Simulation summary

GGA-PBEsol run on Cd2ZnS2Se (Cmc2_1, #36) finished: calculated smallest direct gap = 1.120 eV
GGA-PBEsol run on yttrium aluminum oxide Y3AlO6 (R3, #146), pressurized to 12 GPa finished: static permittivity = 15.5
PET-OMat-S (machine-learned potential) run on Ir5Ni2Si2Ge2 (P3m1) finished: energy of formation = -0.23 eV per atom
BEEF-vdW run on Sn2ZrS4Te2 (P-3m1, #164) finished: density of states within about 0.2 eV of the Fermi level = 0.295 states/eV per atom
HSE run on Pt-Ag compound Pt5Ag (P-62m, #189) finished: energy of formation = 0.09 eV per atom
LDA run on Fe-Ga-Tl compound Fe6GaTl (P4/mmm, #123), ε_biax = +0.75% in the (001) plane finished: energy relative to the unstrained cell = 0.550 meV/atom, mean in-plane stress, positive in tension = 0.969 GPa
evGW0@r²SCAN run on Mg2Ti2Ir2InAl (P-4m2, #115), ε_biax = -0.5% in the (001) plane finished: onset of strong absorption (10 per μm) = 1.718 eV, reflectance at 589 nm = 55.63 %, refractive index at 589 nm = 6.150, extinction coefficient at 589 nm = 2.079, refractive index at 193 nm = 1.485, extinction coefficient at 193 nm = 2.509
MS-B86bl run on Ti5Pt3 (P4/mmm) (remark: doubtful: it includes the strain energy of another functional's geometry) finished: energy of formation = -0.78 eV per atom
r²SCAN-L run on MnGeCl4 (C2/m, #12) finished: largest spin moment on one atom = 4.509 μB
r²SCAN run on Ni-Cu-Sn compound Ni2CuSn (Pmmn, #59) finished: density of states within about 0.2 eV of the Fermi level = 0.493 states/eV per atom, energy relative to the Fm-3m structure = -6.28 meV/atom
GW (G0W0@HSE06) run on potassium calcium fluoride K3Ca2F7 (I4/mmm, #139) finished: calculated smallest direct gap = 10.39 eV, median energy of the optical transitions = 21.21 eV
rSCAN run on CuInSiTe4 (I-4) finished: mean electron mass = 0.25 electron masses